When Pb2SrTe3 [P-3m1, no. 164] is calculated with GW (G₀W₀@r²SCAN), the theoretical smallest direct gap is 1.778 eV.
We ran PET-MAD-S 1.6 (machine-learned potential) on a neutral Br vacancy (V_Br) (site 2 of 3) in ordered La2Br2.5Cl0.5 [C2/m, no. 12] (30-atom supercell, referenced to the pure elements) and found that its formation energy is 4.27 eV.
We ran N12 on the (001) FeGeHf surface [P4/nmm, no. 129] (18.7 Å slab) and found that its density of states within about 0.2 eV of the Fermi level is 0.456 states/eV per atom.
We ran rVV10 on AsBi3O3S5Sb3 [Cm, no. 8] (near configuration) (remark: doubtful: the cells may differ in a second way, such as a distortion that only some of them made, so their differences needn't come from the stated change) and found that its interaction energy of the pair (negative for attraction) is -0.184 eV.
We ran HSE06 on the (10-11) surface of Ta2Mo5 [R-3m] (7.6 Å film) and found that its density of states within about 0.2 eV of the Fermi level is 0.647 states/eV per atom.
When the (110) MnRh3Ti4 surface [P4/mmm, no. 123] (6.3 Å slab) is calculated with PET-OMat-S (machine-learned potential), the surface energy is 2.02 J/m².
We ran r2SCAN on Bi substituting for Se (site 3 of 4) in Ta3RuSe8 [Cm] (1 in 16) (remark: doubtful: it includes the strain energy of another functional's geometry) and found that its substitution energy is 2.32 eV.
When substitutional C on the N site (C_N) in NPdVZr2 [P4/mmm, no. 123] (sublattice concentration 1/6) is calculated with r²SCAN+D3(BJ)-ATM (remark: doubtful: the cells may be in different spin or electronic states, so their differences needn't come from the stated change), the substitution energy is 1.20 eV.
When a neutral Se-on-S antisite defect (Se_S) (site 1 of 3) in Ge7S3Se4 [Cm, no. 8] (42-atom supercell, referenced to the pure elements) is calculated with SevenNet-l3i5 (machine-learned potential) (remark: doubtful: it relaxed to a cell whose proportions differ from the given one's by over 8%), the formation energy is -0.03 eV.
We ran PBEsol on the (101) FPRaZn surface [P4/nmm, no. 129] (7.6 Å slab) and found that its electron affinity is 2.98 eV.
When a sheet of ZrPt4S5Se5 [Cm] (2 layers) is calculated with PBEsol (remark: doubtful), the ionization energy is 5.51 eV.
When a neutral Al-on-La antisite defect (Al_La) in Al3Ge2La [P63/mmc, no. 194] (48-atom supercell, referenced to the pure elements) is calculated with N12 (remark: doubtful: it includes the strain energy of another functional's geometry), the formation energy is 4.31 eV.
When substitutional Sb on the Ta site (Sb_Ta) in HfK3O9Ta2 [P-3m1, no. 164] (sublattice concentration 1/6) is calculated with r2SCAN, the density of states within about 0.4 eV of the Fermi level is 0.400 states/eV per atom.
We ran r2SCAN on a neutral Ga-on-Al antisite defect (Ga_Al) (site 1 of 3) in Al4Ca2CuGa3 [P-4m2, no. 115] (simulation box of 30 atoms) and found that its mean outward shift of the defect site's first shell of neighbours is 0.005 Å and its largest shift of a host atom is 0.014 Å.
When a neutral In vacancy (V_In) in Ba3ClInS4 [I4/mcm, no. 140] (36-atom supercell, referenced to the pure elements) is calculated with r2SCAN, the formation energy is 4.74 eV.
When a neutral Mg-on-Al antisite defect (Mg_Al) in AlLuMgO4 [R3m, no. 160] (simulation box of 28 atoms) is calculated with r2SCAN, the mean outward shift of the defect site's first shell of neighbours is 0.132 Å and the largest shift of a host atom is 0.177 Å.